We ran r²SCAN molecular dynamics on the recoil ejection of Ga from the surface of rearranged form of bare β-Ga2O3(010) (kick 25° from the outward normal at a random open azimuth to the Ga atom, which has 4 Ga-O bonds to the surface and lies 0.29 Å below the highest atom, 1.37 nm² cell at 0 K) (remark: not checked against measurements) and found that its outward kinetic energy left to the Ga once it has escaped (estimated after a recoil of 15.52 eV) is 0.71 eV and its outward kinetic energy left to the Ga once it has escaped (estimated after a recoil of 17.61 eV) is 2.75 eV.